First-principles data

1. hexagonal Co (space group P6_3/mmc, No. 194), (10-12)-oriented surface, vicinal, unreconstructed, terrace plane: (10-11), terrace termination: short d12, edge termination: 2nd lowest PBEsol energy, min. CN: 7 (Co): RPBE on rescaled PBEsol geometries (remark: not checked against measurements) surface energy 2.3 J/m^2; vs experiment: Co (phase not stated): mean surface energy = 2.282 J/m² (high temperature, printed temperature unit doubtful)
2. zinc blende GaN co-doped with 25% Zn and 8.33% Mo on the cation sites, relaxed lattice parameters and positions (zero stress), one Ga32Zn12Mo4N48 SQS, no configurational averaging: HSE06 on r2SCAN+rVV10 geometries (remark: this method missed its lab check) computed band gap (counting any defect levels) 1.3 eV
3. reaction [Y(H2O)8]³⁺ + Br⁻ ⇌ [YBr(H2O)7]²⁺ + H2O in aqueous solution: r2SCAN-D4/SMD//B3LYP-D4 with no outer waters (remark: the same calculation in ωB97M-V/SMD missed its lab check; the method's mean absolute error on like measurements is 10.1 log units) decadic logarithm of the complexation constant at 25 °C 2.6
4. cleavage of the Ge–Ge bond in the Ge cluster model GeH2(GeH3)-GeH3 by aqueous HF2⁻, without additional explicit water molecules, etchant 1 mol L⁻¹, direct path (no adduct): ωB97M-V/C-PCM//B3LYP-D4 (remark: this method missed its lab check; the change with temperature is unreliable; with so few waters the barrier may be far off; ωB97M-V's barriers for Ge and SiGe are far above those from measured etch rates) common logarithm of the transition-state theory (TST) rate per bond per second in 1 molar etchant at 80 °C -7.3
5. In-Ga-Zn oxide (amorphous, 1:4:1 metal atomic ratio), Ga atom (bonded to 4 O; 3.65 Å from the defect) at interstitial H (charge +1; as a hydroxyl; nearest metals Ga at 2.4 Å, Ga at 2.4 Å, Ga at 2.7 Å, In at 3.1 Å and Ga at 3.1 Å): HSE06 on r2SCAN geometries (remark: such values missed their lab check; a learned potential made the glass) ⁷¹Ga NMR quadrupolar coupling parameter C_Q 17.7 MHz
6. gaseous ReI2, name: rhenium diiodide: binary-encounter-Bethe (BEB) theory on G0W0 levels//ωB97X-D3(BJ) (remark: not checked against measurements) peak electron-impact TICS 17.2 Å², E(σ_max) for electron-impact ionization 54 eV
7. cuprite (Cu2O), Mg(Cu) center, overall spin moment 1 μB when the defect charge is 0, 0 μB when it is -1, metastable arrangement when it is -1: HSE06 (remark: it has rearranged away from the named sites; one charge would lose its carrier to a band; such barriers missed their lab check, and real ones can be far lower) electron capture barrier Eb (classical, CCD, initial charge state q = 0) 0.09 eV, electron capture barrier from Marcus theory (initial charge state 0) 0.09 eV
8. strontium and tantalum co-doped HfO2, monoclinic P21/c polymorph, 3.12% and 6.25% of cation sites respectively, relaxed lattice parameters and positions (zero stress), one Hf29Ta2SrO64 SQS, no configurational averaging: r2SCAN+rVV10 (remark: not checked against measurements) energy relative to the polar orthorhombic Pca2_1 phase -38.1 meV per formula unit
9. B1 MgO, gold hopping between interstitial positions, path: the lowest for long-range travel, charge -1: GGA-PBEsol (remark: not checked against measurements) diffusion barrier 0.91 eV
10. monoclinic Ga2O3, C(O) center, charge -1, spin 1/2, on the O site with 3 Ga at a mean 1.87 Å, about Cs symmetry, nucleus: O with 3 Ga at 1.87 to 1.94 Å, 3.06 Å from the atom with the most spin, mean of 2 alike: r2SCAN on HSE06 geometries (remark: in a test radical the isotropic part was over 25% off the all-electron value) isotropic hyperfine interaction with the oxygen-17 nucleus -7.41 MHz, A_dip(¹⁷O) (A∥ = A_iso + 2A_dip) -2.41 MHz
11. α-Al2O3 (space group R-3c, No. 167), Co(Al) center, charge -2, spin 1, about C3 symmetry, nucleus: Al with 6 O at 1.78 to 2.00 Å, 3.56 Å from the atom with the most spin, mean of 3 alike: HSE06 quadrupole coupling constant CQ(²⁷Al) -5.91 MHz, quadrupolar asymmetry parameter ηQ 0.43, ∫(ρ↑ − ρ↓) dV over the atom's Voronoi cell 0.001 electrons
12. unpassivated clean GaN(11-20) surface, neutral P atom on N's site, lateral cell area of 1.14 nm²: RPBE//r2SCAN+rVV10 (remark: r2SCAN+rVV10 missed its lab check) E_seg (atomic layer 5 → 1, negative = favorable) -2.56 eV, second-layer segregation energy relative to the fifth atomic layer (negative if favorable) -0.39 eV, E_seg (atomic layer 5 → 3, negative if favorable) -0.25 eV, ΔE_seg from layer 5 to layer 4 (negative values favour segregation) -0.05 eV
13. cubic Ga7AlAs8 (gallium aluminum arsenide) (space group F-43m, No. 216), S(As) center, ordered-alloy host, Wyckoff position 16e, coordinated by 1 Al and 3 Ga (mean bond length 2.45 Å), growth limit most favourable to the defect, Δμ(S) = -1.84 eV, Δμ(As) = -0.9 eV vs. the elemental phases: r2SCAN with HSE06 band edges (remark: not checked against measurements) E_form at the VBM (q = +1) -0.04 eV, E_form at the VBM (q = -1) 3.59 eV, defect formation energy E^f for a mid-gap Fermi level 0.70 eV
14. gas-phase conversion of AlF3 to Al(CH3CH2O)F2 via protonolysis by CH3CH2OH with release of HF: PBE0-D3(BJ)//ωB97X-D3(BJ) reaction enthalpy ΔHr (298 K) 38.4 kJ mol⁻¹
15. gaseous AsMe2(NHtBu), name: (tert-butylamino)dimethylarsine: ωB97M-V without VV10//ωB97X-D3(BJ) (remark: not checked against measurements) mean static electronic polarisability 17.6 Å³
16. the aqueous conversion of [Fe(C8H4O4)(H2O)4]⁺ (octahedral, sextet, ligand bound by 2 carboxyl O) to [Fe(C8H5O4)(OH)(H2O)3]⁺ (octahedral, sextet, ligand bound by 2 carboxyl O, protonated at carboxyl O), balanced by liquid water; ligand, in any protonation state: phthalate: PBE0-D3(BJ)/SMD//B3LYP-D4 with no outer waters (remark: not checked against measurements) standard Gibbs free energy change at 25 °C 13.4 kJ mol⁻¹
17. amorphous In-Ga oxide (In:Ga = 1:5), Ga atom (bonded to 4 O; to 5 O without the defect; 2.36 Å from the defect) at an O vacancy with one H 2.9 Å away (charge -1; as H on metal; the missing O was bonded to 4 Ga; the metals nearest to the vacant site are Ga at 1.4 Å, Ga at 1.5 Å, Ga at 2.4 Å, Ga at 3.5 Å and Ga at 3.8 Å): LAK on r2SCAN geometries (remark: such values missed their lab check; a learned potential made the glass; metals trap two of the electrons, and in HSE06 such forms are almost never as stable as charge +1) ⁷¹Ga NMR quadrupolar coupling parameter C_Q -15.8 MHz
18. α-cristobalite SiO2(101) with 4.9 single silanols per nm², band of the bend of OH bonded to Si (mixed with the Si-O stretch of OH bonded to Si; motion of the slab's own bonds; 4 modes per cell) at the reacting site before the step O-H* + HfCp2Cl2 → O-Hf(C5H5)2Cl* + HCl, 1.6 nm² cell: r2SCAN+rVV10 (remark: not checked against measurements) surface-normal component of the infrared intensity per cell 6.4 km/mol
19. MgZnO2 (Pmc21) with Ce on 3.12% of the Zn sites (6.6×10²⁰ cm⁻³), ordered alloy, periodic array of neutral dopants, at the undoped r2SCAN lattice, no spin-orbit coupling: LAK on r2SCAN geometries (remark: not checked against measurements) mean energy of the second-lowest majority-spin Ce f level in the conduction band (above the valence band edge) 4.43 eV, bottom of the second-lowest majority-spin Ce f level in the conduction band (above the valence band edge) 4.05 eV, top of the second-lowest majority-spin Ce f level in the conduction band (above the valence band edge) 4.83 eV, filling of the second-lowest majority-spin Ce f level in the conduction band 0.0 %, share on Ce of the second-lowest majority-spin Ce f level in the conduction band 80 %
20. bare Ir(111), band of the antisymmetric C-H stretch of CH3 bonded to N (2 modes per cell) at the reacting site before the step SiMe3* → SiMe2* + Me* (earlier: SiMe3(NMe2) dissociates at its bond to NMe2), 1.0 nm² cell: rev-vdW-DF2 mean internuclear distance r of the bonds taking part in the stretch 1.105 Å
21. In-Ga-Zn oxide (amorphous, 3:2:1 metal atomic ratio), O atom (bonded to 3 In and 1 Ga; 3.00 Å from the defect) at an O vacancy (charge 0; the missing O was bonded to 2 In and 1 Ga; nearest metals In at 1.5 Å, In at 1.8 Å, Ga at 2.2 Å, In at 3.6 Å and Ga at 3.7 Å): r²SCAN (remark: such values missed their lab check; a learned potential made the glass; the structure isn't a minimum in HSE06) C_Q(¹⁷O) -3.11 MHz, ηQ 0.35
22. amorphous indium zinc oxide with an atomic In:Zn ratio of 1:3, Zn atom (neighbours O at 2.01, 2.04, 2.05 and 2.13 Å; H at 1.76 Å; nearest metal Zn at 2.78 Å; 1.76 Å from the defect) at an O vacancy holding one H (charge +1; as H on metal; the missing O was bonded to 1 In and 3 Zn; nearest metals Zn at 1.8 Å, Zn at 2.0 Å, In at 2.4 Å, Zn at 2.5 Å and Zn at 3.0 Å): LAK on r2SCAN geometries (remark: such values missed their lab check; a learned potential made the glass) C_Q(⁶⁷Zn) -18.0 MHz, ηQ 0.13
23. distorted cubic TaN(100) without adsorbates, N atom (in C12H30N4W; bonded to C and W, and to Ta of the surface; one of 2 alike) of reacted W(NtBu)2(NMe2)2 (split into C10H24N3W (on N and Ta) and C2H6N (on Ta)), coverage = 0.65/nm2: r2SCAN ΔSCF on r2SCAN+rVV10 geometries (remark: not checked against measurements; the thin slab distorts; the surface is metastable, as it has a lower form; the slab is probably too thin, so it may be 0.4 eV off; other products may be lower) core-level N 1s binding-energy shift (relative to N bonded to C and W in gaseous W(NtBu)2(NMe2)2, after adding the adsorbate-free surface's work function) -1.11 eV, initial-state part of the N 1s shift (relative to N bonded to C and W in gaseous W(NtBu)2(NMe2)2, after adding the adsorbate-free surface's work function) 0.83 eV, final-state (screening) part of the N 1s shift (relative to N bonded to C and W in gaseous W(NtBu)2(NMe2)2, after adding the adsorbate-free surface's work function) -1.94 eV
24. bare anatase TiO2(101), O atom (bonded to H and O; donating an H bond to O) of intact adsorbed H2O2, coverage 0.86 per nm²: PBEsol ΔSCF on r2SCAN+rVV10 geometries (remark: less sure, as electrons probably drifted into a level that the hole pulls down) O 1s binding energy (referenced to the vacuum level of the adsorbate-free surface, calibrated to one measured line) 538.92 eV, ΔEB(O 1s) relative to the substrate line 3.25 eV